Computed values

r2SCAN+SOC gives a (110)-oriented Hf4Ru5Sn surface (space group No. 123) (9.1 Å film) (remark: doubtful) a mean density of states in a window of roughly ±0.2 eV centred on E_F of 0.552 states/eV per atom.
LDA predicts that the (10-10) surface of Au3Cu2Zn3 (space group P-62m) (18.1 Å film) has a mean density of states in a window of roughly ±0.2 eV centred on E_F of 0.308 states/eV per atom.
r²SCAN predicts that a (110)-oriented TiVMoCo surface (space group No. 216) (6.3 Å film) has a mean density of states in a window of roughly ±0.2 eV centred on E_F of 1.018 states/eV per atom.
r²SCAN gives a (010)-oriented Ca3Sc2HfAs6 surface (space group No. 12) (5.9 Å film) a mean density of states in a window of roughly ±0.2 eV centred on E_F of 0.541 states/eV per atom.
optPBE-vdW predicts that a (100)-oriented LaNiCuSi2 surface (space group No. 129) (6.1 Å film) has a mean density of states in a window of roughly ±0.2 eV centred on E_F of 0.721 states/eV per atom.
r²SCAN predicts that ScPtNiGa (space group No. 186) has a mean density of states in a window of roughly ±0.2 eV centred on E_F of 0.635 states/eV per atom.
r²SCAN gives the (10-10) surface of Ga3Bi (space group P63/mmc) (11.4 Å film) (remark: doubtful) a mean density of states in a window of roughly ±0.2 eV centred on E_F of 0.274 states/eV per atom.
HSE06 gives a (001)-oriented IrNi2 surface (space group No. 139) (20.6 Å film) a mean density of states in a window of roughly ±0.2 eV centred on E_F of 0.983 states/eV per atom.
r²SCAN gives a (100)-oriented Cu2PS4 surface (space group No. 121) (13.3 Å film) a mean density of states in a window of roughly ±0.2 eV centred on E_F of 0.849 states/eV per atom.
r²SCAN gives a (010)-oriented La2Ni2Ga surface (space group No. 15) (8.2 Å film) a mean density of states in a window of roughly ±0.2 eV centred on E_F of 0.749 states/eV per atom.
r2SCAN+SOC predicts that a (001)-oriented Cu3Ti-type Cu3Sn surface (9.6 Å film) has a mean density of states in a window of roughly ±0.2 eV centred on E_F of 0.360 states/eV per atom.
GGA-PBEsol predicts that a slab model of the (001) surface of Au3In (about 10 Å thick, with Sn for the outermost In) (remark: doubtful) has a mean density of states in a window of roughly ±0.2 eV centred on E_F of 0.284 states/eV per atom.